First-principles data

Q: What does PET-OMAD-S (machine-learned potential) give for Pb4SnSTe4 in I4/mmm (-0.8% uniaxial strain along [001])?
A: The volume is 31.4 Å3/atom.

Task: estimate the GGA-PBEsol result for MgZr2ScRu2 in P4/mmm.
Answer: volume 18.2 Å3/atom